DFT results

r²SCAN predicts that a (10-10) slab of WB3 [P-6m2] has a surface energy of 3.2 J/m².
r²SCAN predicts that the (001) surface of Sc2Si2O7 [P-1] has a surface energy of 0.8 J/m².
r2SCAN+rVV10 predicts that the (120) surface of InAlN2 [Pna21] has a surface energy of 2.1 J/m².
r2SCAN+rVV10 gives the (01-12) surface of Li12Pt9Al26Si [P-3m1] a surface energy of 1.1 J/m².
r²SCAN predicts that a (103) slab of TbBiCu2O2S2 [P4mm] (remark: may be polar) has a surface energy of 0.7 J/m².
r²SCAN predicts that a (111) slab of GdHO [F-43m] (remark: may be polar) has a surface energy of 1.1 J/m².
r²SCAN predicts that a (001) slab of Sc2HfN3 [P4/nmm] has a surface energy of 1.5 J/m².
r2SCAN+rVV10 predicts that a (001) slab of PbInTeI [C2/m] has a surface energy of 0.2 J/m².
r2SCAN+rVV10 gives a (10-10) slab of SrPmCdF7 [P-1] a surface energy of 0.9 J/m².
r²SCAN gives the (010) surface of IrInSi3P4 [P1] (remark: may be polar) a surface energy of 1.2 J/m².
r²SCAN predicts that the (110) surface of Ac2GaAlO6 [P4/mmm] has a surface energy of 1.5 J/m².
r2SCAN+rVV10 gives the (100) surface of Ba2PdH4 [P1] (remark: perhaps lowered by a distortion) a surface energy of 0.7 J/m².
r²SCAN predicts that a (101) slab of AgCdVO4 [Pnma] has a surface energy of 0.7 J/m².
r2SCAN+rVV10 predicts that a (10-2) slab of Pt2ZnAl [P21] has a surface energy of 1.8 J/m².
r²SCAN predicts that a (100) slab of SrCaSiO4 [P21/c] has a surface energy of 0.9 J/m².
r2SCAN+rVV10 predicts that a (110) slab of Ga3Al5Sb8 [P-4] has a surface energy of 0.7 J/m².
r²SCAN predicts that a (113) slab of TaAlSi [Fdd2] has a surface energy of 2.2 J/m².
r2SCAN+rVV10 predicts that a (0001) slab of Sr2MgCdSb2Te [R3m] has a surface energy of 0.6 J/m².
r²SCAN predicts that a (110) slab of Th3Pt3Sb4 [I-43d] has a surface energy of 1.3 J/m².
r2SCAN+rVV10 gives the (001) surface of CdBeSiS4 [I-4] (another cut) (remark: may be polar) a surface energy of 1.4 J/m².
r²SCAN predicts that the (201) surface of Ta2NbW5Os [C2/m] has a surface energy of 3.5 J/m².
r²SCAN predicts that a (001) slab of Ca2HfO4 [Pmc21] (remark: may be polar) has a surface energy of 1.4 J/m².
r2SCAN+rVV10 predicts that a (100) slab of InGaAs2 [Pmn21] has a surface energy of 0.7 J/m².
r²SCAN predicts that a (11-20) slab of Ba13Ta16O48 [P-6m2] has a surface energy of 1.0 J/m².